Computed values

ordered Ga0.625Al0.375Se [P3m1]; PBE+D3(BJ); calculated minimum direct band gap 1.246 eV
MoWTaN3 [R3]; DFT (r2SCAN) (remark: without LO-TO splitting); top zone-centre optical mode 558 1/cm
GaSb [R-3m], at 2 GPa; revTPSS; cell volume per atom 22.0 Å³ per atom
3R-MoS2 [R3m], +2.25% shear strain between [0001] and [11-20]; HSE06@PBE; calculated minimum direct band gap 2.268 eV
AuAgS [Fddd], -1.2% equibiaxial strain in (001); DFT-PBEsol; cell volume per atom 20.1 Å³ per atom
SnHgAg2 [F-43m]; DFT (r2SCAN); cell volume per atom 21.1 Å³ per atom
rutile FeF2 [P42/mnm], on the lattice of CoF2; DFT-PBE; net magnetic moment μ 0.00 Bohr magnetons per atom; vs measured: FeF2 (amorphous): saturation moment per atom 1.3 μB (film, approximate; saturated at high field, below 21 K, magnetization)
CoRh2NiAl4 [I4mm]; SevenNet-l3i5 (machine-learned potential) (remark: without LO-TO splitting); top zone-centre optical mode 359 1/cm